Computed values

Crystal & Case & Method & Shortest H–Ni bond length between adsorbate and surface [Å] \\
\hline
H adsorbed on the Al/Ni-terminated NiAl(110) surface with 22.4 preadsorbed Ni atoms per nm² & simulation cell of 0.94 nm² in the surface plane & rev-vdW-DF2 & 1.69 \\